According to G₀W₀@HSE06, Bi2CuFeO6 (space group R3, rhombohedral) has a minimum spin-conserving direct band gap (HSE06+G0W0) of 1.97 eV, a spin splitting of the conduction band edge (HSE06+G0W0) of 1.53 eV, a bandgap from single-shot GW on top of HSE06 of 1.69 eV and a VBM spin splitting (G0W0, HSE06 starting point) of 0.31 eV.